Computed values

Crystal & Symmetry & Case & Method & Remark & Result \\
\hline
ZrMoSi & Pnma & r2SCAN structure, axes b < a < c & r2SCAN + spin-orbit coupling + Boltzmann transport with a constant relaxation time & the same calculation in r2SCAN missed its lab check on Hall coefficients for a constant mean free path; a component's sign depends on the scattering that is assumed & low-field Hall coefficient R_0 for H ∥ a at T = 295 K -0.513 ×10⁻¹⁰ m³/C; ordinary R_H at 295 K (H ∥ b, low-field limit, negative if electron-like) -7.13 ×10⁻¹⁰ m³/C; ordinary weak-field Hall coefficient at 295 K with the field along the c axis (negative for electron-like carriers) 0.895 ×10⁻¹⁰ m³/C; ordinary ⟨R_H⟩ (295 K, B → 0, orientation average) -2.25 ×10⁻¹⁰ m³/C \\
wurtzite ZnO alloyed with Li and Al at 25% and 25% of the cation sites, respectively & - & zero external stress, random alloy modelled by one Zn₂₄Li₁₂Al₁₂O₄₈ SQS & r²SCAN & not checked against measurements & unit-cell parameter a 3.168 Å; c-axis lattice constant 5.049 Å \\
zinc-blende Si₀.₅Ge₀.₅ & F4̄3m & Pd_Si, ordered alloy, lowest-energy configuration for each charge state & HSE & the spin is unsure; not checked against measurements & lowest of the three principal elastic dipole components, charge -1, Fermi level pinned to the VBM (positive = lattice dilation) -6.4 eV; middle principal elastic dipole moment at charge -1, Fermi level at VBM (sign convention: positive expands the crystal) -1.1 eV; largest elastic dipole eigenvalue at charge -1, Fermi energy at the valence-band maximum (positive if the lattice expands) 8.9 eV \\
MFM capacitor at 0 V (ferroelectric: tetragonal P4mm BaTiO₃ (001), both electrodes: Rh (001)) & - & 17 cation planes thick, ending in BaO, fcc Rh strained to fit the film, abrupt single-domain model, planes counted from the interface that the polarization points away from & r2SCAN+rVV10 & not checked against measurements & average Bader charge of the cations in cation plane 7 1.56 e; average Bader charge of the cations in cation plane 8 2.28 e; average Bader charge of the cations in cation plane 9 1.56 e; average Bader charge of the cations in cation plane 10 2.28 e; average Bader charge of the cations in cation plane 11 1.56 e; average Bader charge of the cations in cation plane 12 2.28 e \\